1. rearranged form of amorphous InGaZnO4 with OH, then modified (OH replaced by Cl: 3.4 per nm²), recoil ejection of InCl from the surface, kick along the outward normal to the group InCl as a whole, which has 4 In-O bonds to the surface and whose In lies 1.89 Å below the highest atom, 1.16 nm² cell at 0 K, one trajectory after a recoil of 14.02 eV, the departing fragment being the kicked atoms with any ligands that hung on them, less any that have broken away: r2SCAN molecular dynamics (remark: a learned potential made the glass) restoring force on the departing fragment at 122.8 fs 2.42 eV/Å, restoring force on the departing fragment at 157.3 fs -0.11 eV/Å, restoring force on the departing fragment at 196.3 fs 0.26 eV/Å